Simulation summary

Compound & Space group & System & Functional & Remark & Result \\
\hline
Al(C2H5)2Cl/D0_23-ZrAl3(110) (Al-terminated) & - & - & rev-vdW-DF2 & this method missed its lab check on binding energies; some starts fell apart, so it may be short-lived & harmonic-oscillator adsorption free energy at 10 Pa, 200 °C -0.27 eV; harmonic-oscillator adsorption free energy at 10 Pa, 300 °C 0.00 eV; harmonic-oscillator adsorption free energy at 10 Pa, 400 °C 0.28 eV \\
N2H4* → 2 NH2* on F-precovered Ir(211) (12.8 F/nm²) & - & supercell area of 1.09 nm² & rev-vdW-DF2 & the layer rearranges into a higher form than its reference, and a lower one may exist & dTS(N–N) of the breaking bond 3.08 Å; absolute value of the transition-state imaginary frequency, frozen slab 133 cm-1; Bader charge on the adsorbate in the transition state (net) 0.08 e; ZPE(TS) − ZPE(reactant state) -0.17 eV \\
2H-MoTe2 & P63/mmc & Rh on Mo's site & HSE06 & a charge may not be stable; a further charge may be stable & maximum stable charge state, q_max 1 e \\
hexagonal (wurtzite) ZnO(0001), hydroxylated with 5.6 bridging OH per nm² & - & reaction O-H* + O-ZnCl* → (O)2Zn* + HCl (later ligand exchange; following O-H* + ZnCl2 → O-ZnCl* + HCl; the grafted Zn is bonded to one O and one OH of the surface), cell area 1.08 nm² & r2SCAN+rVV10 & the polar slab has an unscreened field; the saddle may be that of another motion & ZPE correction to Ea -0.11 eV \\
V_N near the interfaces of SiO2 on polar-terminated Al0.25Ga0.75N & - & interface 2: N-polar Al0.25Ga0.75N(000-1) against SiO2, site 5.8 Å into Al0.25Ga0.75N with 2 Al and 2 Ga neighbours & HISS & one site in one model; includes a wider rearrangement of the stack; not converged with the cell's size; an unsure charge correction; the same calculation in HSE06 missed its lab check & defect transition level (+3/+1) above EV of Al0.25Ga0.75N 1.23 eV \\
pre-reaction complex of the gas-phase oxidative addition Ir(Me-amd)(CO) + HI → IrH(Me-amd)I(CO) & - & singlet; Me-amd: N,N'-dimethylacetamidinate & r2SCAN-D4//ωB97X-D3(BJ) & not checked against measurements & H_rel (298 K, separated reactants as zero) -115.1 kJ mol⁻¹ \\
reaction Al(iPr-amd)I2* → Al(iPr-amd)I* + I* on Al/Cu-terminated η2-CuAl(001) (axes b < c < a) & - & iPr-amd: N,N'-diisopropylacetamidinate & rev-vdW-DF2 & this method puts whole depositions too far uphill & surface reaction energy ΔE, each adsorbate in its own cell -0.48 eV \\
B in a subsurface interstitial site below the Ni-terminated (100) face of Ni2Si in the δ phase & - & lattice parameters ordered b < a < c, 1.9 atoms nm⁻² B, minimum-energy site 2.15–4.3 Å into the slab & RPBE on rescaled rev-vdW-DF2 geometries & the same calculation in rev-vdW-DF2 missed its lab check on pure metals; a host atom moved far off its site; metastable, as a structure with a displaced host atom lies lower & energy referenced to boron adsorbed on the surface 1.09 eV \\
Mo & Im-3m & pair of substitutional nickel (replacing molybdenum) and interstitial oxygen atoms, supercell with 108 lattice sites & r2SCAN & not checked against measurements; the interaction reaches far, so further shells and periodic images may matter & binding energy (most stable structure identified, positive for attraction and negative for repulsion) 1.168 eV \\
β-Si3N4(0001) with 6.0 Cl and 6.0 NH per nm² & - & etch step (*N)2(*NH)SiCl + HCl(g) → (*N)(*NH)SiCl2 + *NH (HCl breaking the Si-N back bond (to *N)), 1.50 nm² cell & HSE06-D3(BJ)//r2SCAN+rVV10 with a ωB97M-V cluster correction & not checked against measurements; the product is barely a minimum & E(product) − E(separated reactants) 2.59 eV \\
nitrided SiO2 on Si(001) & - & O atom (bonded to 1 P at 1.63 Å and 1 Si at 1.63 Å with an angle of 126°; bonded to the added P; 4.4 Å into the amorphous SiO2 from the other interface) at a Si dangling bond (backed by three O) with P in place of the Si (charge 0; 5.9 Å into the amorphous SiO2 from the interface) in a stack & HSE06 & one small model of the interface & O IAO charge (ground state) -0.86 e \\
A-type La2O3 & - & Sb substitutional on La, total spin moment of 1 μB in the +1 charge state and 0 μB in the 0 charge state & HSE06 & one charge is never the lowest (negative U); such values missed their lab check & Franck–Condon energy EFC in final charge state +1, from the ground-state geometry of initial charge state 0 1.11 eV; S (q = +1, from the q = 0 geometry) 30; effective mode energy in charge state +1, one-dimensional +1/0 configuration coordinate 32 meV; Franck–Condon energy EFC in final charge state 0, from the ground-state geometry of initial charge state +1 1.25 eV; S (q = 0, from the q = +1 geometry) 35; effective mode energy in charge state 0, one-dimensional +1/0 configuration coordinate 31 meV \\